DFT results

## ZnV3O8 (P21/m)
r²SCAN+U shifted to the HSE06 gap results
refractive index extrapolated to infinite wavelength: 2.19
ion-clamped dielectric constant: 4.78
refractive index n (λ = 589 nm): 2.48
birefringence in the long-wavelength limit: 0.236
birefringence at a wavelength of 589 nm: 0.631
optical absorption edge at 1 μm⁻¹ (direct transitions only): 2.11 eV